Computed values

PBEsol gives the (110) surface of IrInBi (F-43m) (11.4 Å film) a density of states within about 0.2 eV of the Fermi level of 0.551 states/eV per atom.
PW91 predicts that substitutional gallium on the germanium site (Ga(Ge)) (next to 3 Ge and 1 Si) in Ge2Si (#12) (+0.5% (001) biaxial strain ({311} of the parent cubic lattice), 1 out of 24 replaced) (remark: doubtful: it includes the strain energy of another functional's geometry) has a substitution energy of 0.13 eV.
vdW-DF2 predicts that a (0001) film of NbSi2 (about 13 Å thick, with Mo for the outermost Nb) has a work function of 4.45 eV.
EAM (force field) gives CoCuAl (F-43m) a volume of 15.3 Å³ per atom.
PBE predicts that a neutral boron interstitial defect (B(i)) in BaRu2P2 (#139) (25-atom supercell) has a density of states within about 0.4 eV of the Fermi level of 0.358 states/eV per atom.
PBEsol predicts that the (010) surface plane of ZrGe2 (#63) (film 22.3 angstroms in thickness) has a work function of 4.28 eV.
PBEsol predicts that substitutional cadmium on the aluminum site (Cd(Al)) in AlCu (#166) (1 out of 16) has a lattice constant a of 2.753 Å, a lattice constant c of 12.22 Å, a mean distance from the doped site to its 12 nearest neighbours of 2.727 Å and a change in volume per atom of 1.269 %.
r2SCAN predicts that a neutral vacancy on the lanthanum sublattice (V(La)) (next to 6 Sb) in La4BiSb3 (#221) (relative to the pure elements, supercell of 32 atoms) has a defect formation energy of 6.12 eV.
PBE+D3(BJ) gives a 2D slab of WSSe (#160) (layer count 3) (remark: doubtful) an electron affinity of 3.27 eV.
PBEsol gives a neutral Si-on-C antisite (next to 3 Ge and 1 Si) in Ge3Si3C2 (P3m1) (32-atom cell) a density of states within about 0.4 eV of the Fermi level of 0.144 states/eV per atom.
PET-OMAD-S (machine-learned potential) gives HfPtSi2 (#31) a volume of 15.2 Å³ per atom.
PBE gives neutral antisite carbon on the nitrogen sublattice (C(N)) (site 1 of 2) in Ti4CN3 (#65) (relative to the pure elements, supercell of 32 atoms) a defect formation energy of 1.58 eV.
PBEsol gives the (100) surface plane of TiNbO4 (#65) (film 6.6 angstroms in thickness) a mean distance to the nearest neighbour of 1.896 Å, a distance between the film's outermost nuclei of 6.220 Å and a shortest distance between two atoms of 1.808 Å.
PBEsol gives the (001) surface plane of ZrS2 (#14) (film 12.4 angstroms in thickness) an electron affinity of 4.46 eV.
PBEsol gives the (110) surface plane of ZB GaAs (film 16.3 angstroms in thickness) an electron affinity of 4.11 eV. In experiments on the (110) surface of GaAs (F-43m), the electron affinity is 4.07 eV (single crystal, (110) face, photoelectric threshold minus gap).
WC predicts that the (110) surface of rock-salt PbTe (Fm-3m) (7.0 Å film) has a work function of 4.49 eV. As measured, PbTe (cubic, Fm-3m) has a work function of 5 eV (298 K).